Calculations on wurtzite-derived Mg2N3P with derived from r2SCAN and from AFQMC on cohesion (with the RPA's size correction) yield an AFQMC cohesive energy density of 0.4316 eV/Å³.